DFT results

An O atom (bonded to 1 Ga and 3 Zn; 2.99 Å from the defect) at interstitial H (charge +1; as a hydroxyl; nearest metals Ga at 2.4 Å, Ga at 2.6 Å, Zn at 2.6 Å, Zn at 2.6 Å and Zn at 2.6 Å) in amorphous Ga-Zn oxide (Ga:Zn = 1:1) was studied in LAK on r2SCAN geometries (remark: such values missed their lab check; a learned potential made the glass; includes a lasting rearrangement of the glass), where its quadrupole coupling C_Q of ¹⁷O equals 3.28 MHz.

adsorbed SiCl₂ on Si-terminated CoSi₂(111) was studied in rev-vdW-DF2 (remark: this method missed its lab check), where its adsorption energy (negative if bound) equals -2.25 eV and its formation energy (against HCl(g), SiH4(g) and H2(g)) equals -2.45 eV.

cubic RuAl (Pm3̄m, cubic) (under [221] uniaxial tensile stress) was studied in PBEsol, where its true tensile stress (at 1% tensile strain) equals 3.08 GPa, its true tensile stress (at 2.5% tensile strain) equals 7.30 GPa, its true tensile stress (at 5% tensile strain) equals 13.3 GPa, its true tensile stress (at 7.5% tensile strain) equals 18.0 GPa, its true tensile stress (at 10% tensile strain) equals 21.6 GPa and its true tensile stress (at 12.5% tensile strain) equals 24.1 GPa.

Within harmonic transition-state theory on r2SCAN+rVV10//rev-vdW-DF2, the surface reaction SiFI* → SiF* + I* on the Ni-terminated δ-Ni₂Si(100) surface (axes b < a < c) (remark: the same calculation in rev-vdW-DF2 missed its lab check on barriers; the saddle is mainly another motion than the bond's breaking) is found to have a log10 of the backward rate constant in s⁻¹ (300 °C, per site at unit coverages) of 9.3.

Within HSE06 ΔSCF on r2SCAN+rVV10 geometries, a surface Hf atom (bonded to 6 O, and to Cl of the adsorbate; 1.3 Å below the adsorbate-free surface's top heavy atom) beside reacted Si(nPr)Cl3 (split into C3H7Cl2Si (on O) and Cl (on Hf)) on amorphous HfO₂ with a surface OH density of 6.7 nm⁻² (surface coverage 0.84 nm⁻²) (remark: its lab check passed, but had no case like this; one small patch, and a learned potential made the glass; its calibration, in a metal, may not carry over; other products may be lower; less sure for a transition metal in a compound) is found to have a core-level Hf 4f7/2 binding energy (from the vacuum level of the adsorbate-free surface, calibrated to one measured line) of 21.49 eV.

the aqueous conversion of [Ge(C6H6O7)(OH)2(H2O)2] (octahedral, singlet, ligand bound by 1 alcohol O and 1 carboxyl O, protonated at carboxyl O ×2) to [Ge(C6H6O7)(OH)2(H2O)] (trigonal bipyramidal, singlet, ligand bound by 1 alcohol O and 1 carboxyl O, protonated at carboxyl O ×2) (balanced by liquid water; ligand, in any protonation state: citrate) was studied in ωB97M-V/SMD//B3LYP-D4 with 12 explicit outer waters and a learned potential's vibrations (remark: not checked against measurements; unsure by about 10 kJ/mol), where its standard Gibbs energy change at 25 °C equals 2.0 kJ/mol.

Zn in an interstitial position (Znᵢ) in zircon-type HfSiO₄ (chemical potentials referenced to the elemental phases) was studied in r2SCAN with HSE06 band edges (remark: a lower state may be missing; not checked against measurements), where its formation energy with Fermi level in mid gap equals 3.27 eV and its most stable charge with Fermi level in mid gap equals 2 e.

adsorbed HCHO on Rh(211) was studied in rev-vdW-DF2, where its zero-point energy change on adsorption equals 0.05 eV, its net Bader charge on the adsorbate equals -0.36 e, its work function change on adsorption (one adsorbate per 1.07 nm²) equals 0.00 eV and its highest harmonic wavenumber of the adsorbate equals 2922 cm-1.

S at the O position (S_O) in monoclinic ZrO₂ (O site, CN = 3 (Zr), d_avg = 2.09 Å, M = 0 μB (q = +4), 1 μB (q = +3)) was studied in r2SCAN (remark: it has rearranged away from the named sites; one charge is never the lowest (negative U)), where its mass-weighted displacement ΔQ between the charge states (+4/+3) equals 4.97 amu^½ Å and its largest displacement of an atom between the charge states (+4/+3) equals 0.62 Å.

Within rev-vdW-DF2//r2SCAN+rVV10, the reaction NH2* + H* → NH3(g) (recombinative desorption) at two neighbouring top atoms (Ga-NH2 and Ga-H) on H/Al₀.₂₅Ga₀.₇₅N(0001), with the reaction site excluded from the H coverage (3/4 ML H, 1.04 nm² supercell) (remark: r2SCAN+rVV10 missed its lab check on barriers; one random arrangement of the alloy; the surface rearranged as it relaxed) is found to have an activation barrier of 1.42 eV, a reverse barrier (from the adsorbed products) of 0.53 eV and an overall barrier (largest rise from any state to a later one, desorption included) of 2.69 eV.

Within B2GP-PLYP-D3(BJ)//ωB97X-D3(BJ), the gas-phase ion-pair formation e⁻ + Ru(EtCp)(CO)2 → Ru(EtCp)(CO)⁻ + CO⁺ + e⁻ (remark: not checked against measurements) is found to have a thermochemical threshold energy at 0 K of 15.17 eV.

Within LAK on r2SCAN geometries, an O atom (neighbours Zn at 1.87 Å (which has 3 O), Zn at 2.01 Å (4 O), In at 2.16 Å (5 O), In at 2.34 Å (6 O); 3.56 Å from the defect) at an O vacancy (charge +1; the missing O was bonded to 2 In, 1 Ga and 1 Zn; nearest metals Ga at 1.8 Å, Zn at 2.0 Å, In at 2.5 Å, In at 3.0 Å and Ga at 3.5 Å) in amorphous In-Ga-Zn oxide (In:Ga:Zn = 5:1:3) (remark: not checked against measurements; a learned potential made the glass; this form is never the stable one in HSE06) is found to have an isotropic ¹⁷O hyperfine coupling of -25.9 MHz, a principal ¹⁷O hyperfine value (smallest in size) of -14.5 MHz, a principal ¹⁷O hyperfine value (middle in size) of -15.0 MHz and a principal ¹⁷O hyperfine value (largest in size) of -48.3 MHz.